Calculated properties

| Compound | Space group | Case | Functional | Remark | Result | measured |
|---|---|---|---|---|---|---|
| Cd2Mg2TeS3 | Cm, no. 8 | - | GGA-PBEsol | doubtful | orientationally averaged effective hole mass (harmonic average) 0.490 m_0 | - |
| SnSrNa2Br6 | R3, no. 146 | - | HSE06+BSE | - | binding energy E_bind of the lowest momentum-direct exciton 0.702 eV; excitation energy of the lowest-lying bright excitonic state 3.553 eV; n(589 nm) with excitonic effects 2.200 | - |
| Cd3Pd2Mg | P6/mmm, no. 191 | on the lattice of MgPd2Zn3 | HSEsol | without LO-TO splitting | maximum zone-center phonon frequency (no LO-TO splitting) 371 cm-1 | - |
| SnCdCu2S2Te2 | Fmm2, no. 42 | - | PET-OMat-S (machine-learned potential) | - | lowest zone-centre optic mode frequency (negative when imaginary) 45.25 cm-1 | - |
| Cr5Ti | C2/m, no. 12 | -2.4% biaxial strain in the (010) plane | HSE | without LO-TO splitting | maximum zone-center phonon frequency (no LO-TO splitting) 394 cm-1 | - |
| LaYAuZn | F-43m | - | HSE | - | lowest zone-centre optic mode frequency (negative when imaginary) 54.81 cm-1 | - |
| ZnCdMg2O4 | I-42m, no. 121 | +1.6% biaxial strain in the (001) plane | MACE-MPA-0+D3(BJ) (machine-learned potential) | - | mean atomic volume 13.0 Å3/atom | - |
| CaIn4Zn2 | I4/mmm | - | r²SCAN | - | E_f -0.19 eV/atom | - |
| Al2CsKSi2 | P4mm, no. 99 | - | r²SCAN | - | mean atomic volume 28.3 Å3/atom | - |
| Cu6Ag2PtIr | Pm, no. 6 | - | HSE | doubtful | mixing energy relative to PtAgCu3 and IrAgCu3 in the R3m structure 7.357 meV/atom | - |
| AlGa3SbAs3 | Pm, no. 6 | - | GGA-PBEsol | - | mean atomic volume 24.1 Å3/atom | - |
| PoAlGaSe4 | I-4, no. 82 | - | r²SCAN | without LO-TO splitting | maximum zone-center phonon frequency (no LO-TO splitting) 384 cm-1 | - |
| BeHg2Te3 | P3m1 | - | r²SCAN | doubtful: the gap is so narrow that the bands may be inverted | orientationally averaged effective hole mass (harmonic average) 0.078 m_0 | - |
| Au2ScBO4 | I-4 | - | AM05 | - | electronic density of states near the Fermi level (within about 0.2 eV) 0.245 states/eV per atom | - |
| CaTi2O4-type Al2MgO4 | - | +0.75% uniaxial strain along [100] | PET-OMAD-S (machine-learned potential) | - | E_strain 0.666 meV/atom; tension-positive uniaxial stress 3.294 GPa | - |
| ZnCoSr2O2Se2 | P3m1, no. 156 | - | CHGNet 0.3.0+D3(BJ) (machine-learned potential) | not the ground state | mean atomic volume 20.1 Å3/atom | - |
| PbCuSc | F-43m, no. 216 | - | PET-MAD-S 1.6 (machine-learned potential) | without LO-TO splitting | maximum zone-center phonon frequency (no LO-TO splitting) 208 cm-1 | - |
| GeS2 | P63mc | on the lattice of TiS2 | DFT-LDA | doubtful: the gap is so narrow that the bands may be crossed or inverted | calculated band gap 0.10 eV | unstrained GeS2 (amorphous): optical gap = 3.2 eV (298 K, approximate) |
| LiNbO2 | P63/mmc | +1% biaxial strain in the (10-10) plane | HISS | - | lowest zone-centre optic mode frequency (negative when imaginary) 64.56 cm-1 | - |
| SnPt2HfCa | I-4m2, no. 119 | - | rev-vdW-DF2 | - | B0 109 GPa | - |
| half-Heusler CdLiAs | - | - | DFT-LDA | - | E_f -0.49 eV/atom | - |
| CaMg5As4 | P-3m1 | - | MACE-MPA-0 (machine-learned potential) | - | lowest zone-centre optic mode frequency (negative when imaginary) 54.54 cm-1 | - |
| Au4Ag3 | I4/mmm | - | HSE | - | electronic density of states near the Fermi level (within about 0.2 eV) 0.253 states/eV per atom | - |
| ZnPdRhHf | I-4m2, no. 119 | on the lattice of HfRhNiZn | r²SCAN | - | basal-plane ρλ 44.46 10⁻¹⁶ Ω m²; ρλ along the c-axis 5.771 10⁻¹⁶ Ω m² | - |